When the Zr6CN3 (01-12) surface (space group R3, No. 146) is calculated with r²SCAN, the surface energy γ is 1.96 J/m2. When TlPa3O8 (space group P63/mmc) is calculated with r2SCAN+rVV10, the bulk modulus B0 is 119 GPa.